crystal & symmetry & system & functional & remark & result \\
\hline
diamond-cubic Ge & Fd-3m & Co on Ge's site, net spin 2 μB at charge -1 and 3 μB at charge -2 & HSE & this level is far from its measurements; such values missed their lab check & emission FWHM at 0 K for electron capture in charge state -1 0.06 eV; emission linewidth at 0 K for hole capture by the -2 charge state 0.04 eV \\
organosilicate glass (SiCOH) with two methyl groups to three Si (modelled as Si27C18O45H54) & - & reaction Si-CH3 + NH3 → Si-NH2 + CH4 of one molecule with one Si-CH3 bond, at one 1.83 Å bond picked for a low product, with the attacked Si bonded to 3 O and 1 C, and the leaving C to 3 H and 1 Si at angles of 110°, 111° and 113° to the bond, at the transition state & r2SCAN+rVV10 & the glass is a bond-switching model & imaginary vibrational frequency with the remaining glass atoms frozen 1346 cm⁻¹; r(Si_attacked–C_leaving) 2.27 Å; Si–N distance (attacked atom to the molecule's N) 1.82 Å; internuclear distance r from the transferred H to the N of the attacking molecule 1.24 Å; interatomic distance between the departing C and the migrating H 1.47 Å \\
rutile-phase TiO2 doped substitutionally with 1 In in place of Ti and interstitially with 1 H per 8 formula units & - & lowest-energy configuration found, relaxed to zero stress, space group P1, ideal rutile axes with a ≤ b, single domain at 0 K and constant strain & DFT-LDA & the same calculation in r2SCAN+rVV10 missed its lab check; undoped rutile TiO2 comes out much too soft & smallest principal component of the static permittivity tensor 51.1; intermediate principal value of the static permittivity tensor 75.8; largest principal static dielectric constant 113 \\
Σ21 (541)[-111] symmetric tilt grain boundary in CsCl-type RhAl & - & - & RPBE & not checked against measurements & grain-boundary energy, γGB 1.234 J m-2 \\
Mo(110) slab with a p(2×1) array of O adatoms in threefold-coordinated hollows (½ monolayer) & - & Cl atom (bonded to Al, and to Mo of the surface; one of 2 alike) of intact adsorbed AlCl3, coverage 0.89 × 10¹⁴ cm⁻² & r2SCAN ΔSCF on r2SCAN+rVV10 geometries & not checked against measurements; at best metastable, as a reacted form is lower & Cl 2p3/2 XPS chemical shift referenced to Cl bonded to Al in the free AlCl3 molecule after addition of the adsorbate-free surface's work function -2.14 eV; Cl 2p3/2 binding-energy shift excluding final-state relaxation, relative to Cl bound to Al in gaseous AlCl3 and aligned to the vacuum level by adding the adsorbate-free work function 0.47 eV; core-hole screening part of the Cl 2p3/2 CLS relative to Cl bonded to Al in an isolated AlCl3 molecule, with the pre-adsorption surface work function added to the binding energy -2.61 eV \\
gas-phase ion-pair formation e⁻ + Si(NMe2)2 → Si(NMe2)⁺ + NMe2⁻ + e⁻ & - & - & PBE0-D3(BJ)//ωB97X-D3(BJ) & not checked against measurements & thermochemical reaction threshold ΔE(0 K) 9.51 eV \\
Mo + Rh system (two neutral atoms in free space) & - & lowest electronic state found, unrestricted calculation & scalar-relativistic r2SCAN & - & ⟨S²⟩(R = 0.7 Å) 4.20; ⟨S²⟩(R = 0.8 Å) 3.82; ⟨S²⟩(R = 0.9 Å) 3.81; ⟨S²⟩(R = 1 Å) 3.81; ⟨S²⟩(R = 1.1 Å) 3.76; ⟨S²⟩(R = 1.2 Å) 3.76 \\
hydrolytic cleavage of the Ge–Cl bond in Ge(OH)3-Cl in liquid water & - & 3 additional explicit water molecules, pure water, associative mechanism & ωB97M-V/SMD//B3LYP-D4 & this method missed its lab check; the change with temperature is unreliable & ΔG‡(80 °C, largest rise from reactants or any earlier minimum) 38.8 kJ mol⁻¹; log10 of the per-bond transition state theory rate in s⁻¹ at 80 °C in pure H2O 7.1; ΔG‡(160 °C, largest rise from reactants or any earlier minimum) 54.4 kJ mol⁻¹; log10 of the per-bond transition state theory rate in s⁻¹ at 160 °C in pure H2O 6.4 \\